{"formula": "Co5Ge3", "sg": "P63/mcm", "case": "(10-11) surface, 9.3 Å film", "xc": "DFT (r2SCAN)", "electron work function [eV]": 4.47}
{"formula": "Hf3CoGe2", "sg": "#62", "case": "(001) surface, 10.3 Å thick film", "xc": "DFT-PBEsol", "electron work function [eV]": 4.25}
{"formula": "HfTiSSe3", "sg": "Pm", "case": "sheet, 1 layer", "xc": "N12", "remark": "doubtful", "electron work function [eV]": 5.21}
{"formula": "RuPtP", "sg": "#216", "case": "(110) surface, 3.9 Å thick film", "xc": "r2SCAN+SOC", "electron work function [eV]": 5.06}
{"formula": "Hf2TiN3", "sg": "P21/m", "case": "(100) surface, 5.4 Å film", "xc": "TM", "electron work function [eV]": 3.99}
{"formula": "HfTiAg2", "sg": "#99", "case": "(110) surface, 7.1 Å thick film", "xc": "DFT-PBEsol", "electron work function [eV]": 4.30}
{"formula": "Au5Ag4In2", "sg": "Pbam", "case": "(010) surface, 9.3 Å film", "xc": "hybrid DFT (HSE06)", "electron work function [eV]": 4.46}
{"formula": "AlBiS2", "sg": "#13", "case": "(010) surface, 10.5 Å thick film", "xc": "WC", "electron work function [eV]": 4.87}
{"formula": "Y5PdCu4", "sg": "P4/mmm", "case": "(101) surface, 10.1 Å film", "xc": "DFT-PBEsol", "electron work function [eV]": 3.51}
{"formula": "PdZrSb2", "case": "(100) slab, thickness: approx. 8 Å, indexing: ordered cell", "xc": "DFT (r2SCAN)", "electron work function [eV]": 4.44}
{"formula": "HfTiPdCu", "sg": "P4mm", "case": "(110) surface, 4.5 Å film", "xc": "MGGAC", "electron work function [eV]": 4.18}
{"formula": "Ba3Au3Ag2", "sg": "#63", "case": "(010) surface, 11.6 Å thick film", "xc": "DFT-PBEsol", "electron work function [eV]": 2.17}